crystal & space group & case & functional & electron band mass [m_0] \\
\hline
ordered CdS$_{0.75}$Se$_{0.25}$ & Pm & - & PBEsol & 0.10 \\
AlBN2 & P-4m2 & +2% biaxial strain in the (100) plane, other dimensions held & PBEsol+D3 & 0.42 \\
ordered CsGeCl$_{1.5}$I$_{1.5}$ & P-4m2 & - & r2SCAN & 0.12 \\
Mg2Hg2OF6 & Pmmn & - & PBEsol & 0.56 \\